First-principles data

## monoclinic antimony(III) fluoride (SbF3) [P21/m, no. 11]
r2SCAN+D3 results
calculated density: 4.76 g/cc
measured: SbF3 (orthorhombic, Ama2): density 4.38 g/cm³ (298 K)

## trigonal CsZnCO3F [P3, no. 143]
r2SCAN results
calculated density: 3.96 g/cc
E_coh: 4.71 eV/atom

## Li3AlN2 [I-42d]
r2SCAN+rVV10 results
calculated density: 2.40 g/cc
E_compound − E_competing phases: 48 meV/atom
E_coh: 4.01 eV/atom
measured: Li3AlN2 (cubic, Ia-3): density 2.33 g/cm³ (experimental)

## tetragonal Zn2Au2Th [I4/mmm, no. 139]
PBEsol results
calculated density: 12.72 g/cc
DOS(E_F): 0.52 per eV per atom